Calculated properties

LuScSiGeO7 in P1; vdW-DF (remark: doubtful: it includes the strain energy of another functional's geometry); mixing energy relative to LuScSi2O7 and LuScGe2O7 in the C2 structure: 9.260 meV atom⁻¹